Computed values

| Compound | Symmetry | Case | Theory | Density of states within about 0.4 eV of the Fermi level [states/eV per atom] |
|---|---|---|---|---|
| Ti2Hf4CN5 | No. 156 | neutral vacant hafnium site (VHf) (site 4 of 4), cell size N_atoms = 48 | DFT (LDA) | 0.299 |
| La-Ir-Rh compound La3Ir7Rh2 | No. 166 | - | r²SCAN+rVV10 | 0.825 |
| YScSe2 | P4/mmm | P substituting for Se (next to 2 Sc and 4 Y), 1 in 16 | hybrid DFT (HSE06) | 0.486 |
| Ra2LuMoO6 (radium lutetium molybdenum oxide) | No. 225 | - | PBEsol+U | 0.379 |